Simulation summary

| Crystal | Space group | Theory | Real part of the dielectric constant at a wavelength of 633 nm | Optical dielectric constant (imaginary part, 633 nm) |
|---|---|---|---|---|
| BaCa<sub>2</sub>Ga<sub>2</sub> | I4/mmm | r2SCAN | -6.7 | 15 |
| C<sub>2</sub>FeGaV<sub>4</sub> | P-6m2 | r2SCAN | -0.12 | 25 |
| AgAu<sub>3</sub>Ba<sub>2</sub>Ge<sub>4</sub> | P-4m2 | r2SCAN | -3.8 | 12 |
| ZrVIr | Amm2 | r2SCAN | 0.32 | 29 |